First-principles data

r²SCAN+SOC gives N1 Te3 Y3 (#14) an intrinsic Seebeck coefficient along the direction of highest electrical conductivity at 600 K of 650 μV K⁻¹, a S (undoped, second-best conducting axis, 600 K) of 337 μV K⁻¹ and an intrinsic S at T = 600 K along the principal axis with the smallest σ of 403 μV K⁻¹.
r²SCAN+SOC predicts that Sb4Se3 (R-3m) (remark: The undoped crystal's own electrons and holes change the coefficient by 10 μV/K or more up to 10²⁰ per cm³ at 300 K, up to 10²⁰ at 600 K and up to 10²⁰ at 900 K, and the second set's often at heavier doping and lower temperature too. Those values, of which some even have their sign reversed, hang on the overlap, and on giving electrons and holes the same relaxation time. r2SCAN can close a real gap. HSE06 gives these bands no gap) has an intrinsic Saa(900 K) of 3 μV K⁻¹, a thermoelectric power of the undoped crystal parallel to the c axis at 300 K of 36 μV K⁻¹, a thermoelectric power of the undoped crystal parallel to the c axis at 600 K of -22 μV K⁻¹ and a thermoelectric power of the undoped crystal parallel to the c axis at 900 K of -98 μV K⁻¹.